Compound & System & Theory & Remark & Result \\
\hline
a free-standing (101) film of 8 cation layers cut from polar orthorhombic (Pca21) HfO2 & polar axis c, with 1 × (NH2⁻ added on the positive face and H⁺ added on the negative face) per 36 Å² cell & LDA on r²SCAN+rVV10 geometries & not checked against measurements; the bare film is only metastable & energy change from the bare film (per pair of charges put on the faces, taking up NH3, negative if favorable) -2.993 eV \\
unsupported (110) nanosheet comprising 6 cationic layers of t-ZrO$_{2}$ (P42/nmc) & indexing cell 3.6 Å × 3.6 Å × 5.2 Å, O-to-NH substitution density of 2 per 26 Å² per side & one-shot HSE06 on r²SCAN+rVV10 orbitals and geometries & not checked against measurements; the bare film is only metastable; it may have no barrier to the lower form; only metastable & energy change from the bare film (per O replaced by NH, taking up NH3 and giving off H2O, negative if favorable) 0.826 eV \\
unsupported (0001) nanosheet of 6 cation layers taken from the wurtzite polymorph of ZnO (P6_3mc) & (2×2) cell, NH$_{2}$⁻(ads) on the (+) face, H⁺(ads) on the (−) face, 2 of each per 36 Å² & r²SCAN+rVV10 & not checked against measurements; the bare film is only metastable & energy change from the bare film (per pair of charges put on the faces, taking up NH3, negative if favorable) -2.769 eV \\
a free-standing (011) film of 8 cation layers cut from polar orthorhombic (Pca21) Hf0.5Zr0.5O2 & polar axis c, Hf and Zr in alternate planes, at +1.5% biaxial strain, with 1 × (OH⁻ added on the positive face and H⁺ added on the negative face) per 39 Å² cell & r²SCAN on r²SCAN+rVV10 geometries & not checked against measurements; the bare film is only metastable & energy change from the bare film (per pair of charges put on the faces, taking up H2O, negative if favorable) -3.161 eV \\